Calculated properties

ordered AlP0.4As0.6 [I-4m2] by r2SCAN+D3(BJ) -> direction-averaged hole mass m_h (harmonic mean) 0.341 m₀